DFT results

| compound | space group | method | shear modulus of elasticity [GPa] | Young's modulus [GPa] |
|---|---|---|---|---|
| Ta24NbW7 | Fm-3m | r²SCAN | 67 | 184 |
| high-temperature V₃O₅ | C2/c | r²SCAN | 85 | 226 |